Simulation summary

## LaCo$_{2}$B$_{2}$ [I4/mmm], (100) surface plane, 3.6 Å slab
DFT (PBE) results
surface energy: 2.26 J/m²

## AgCl$_{4}$Cs$_{2}$F$_{2}$In [I4/mmm, No. 139]
PET-MAD-S 1.6 (machine-learned potential) results
highest zone-centre vibration of the computed cell: 459.1 cm⁻¹

## GaAl$_{2}$As$_{3}$ [P3m1]
DFT (PBEsol) results
lattice constant a: 4.010 Å
lattice constant c: 9.816 Å
density: 4.232 g/cm³
mean distance to the nearest neighbour: 2.454 Å
shortest distance between two atoms: 2.452 Å

## TiTaCoAl$_{3}$ [Amm2]
MACE-MPA-0 (machine-learned potential) results
lowest optical phonon at the zone centre (negative if imaginary): 113.9 cm⁻¹

## ordered In$_{0.5}$Ga$_{0.5}$Se [P$\bar{3}$m1]
DFT (LDA) results
mean electron mass: 0.07 electron masses

## Rb$_{2}$CaSnCl$_{5}$Br [Amm2]
SCAN results
remark: doubtful
mean electron mass: 0.49 electron masses

## rhombohedral perovskite BiAlO$_{3}$, (11$\bar{2}$0) surface plane, 5.4 Å slab
DFT (r2SCAN) results
electron affinity: 2.33 eV

## Ta$_{3}$TiC$_{4}$ [Cmmm], neutral $\mathrm{Ti_{Ta}}$ (site 2 of 2), 32-atom cell, chemical potentials of the pure elements
DFT (PBEsol) results
defect formation energy: -0.74 eV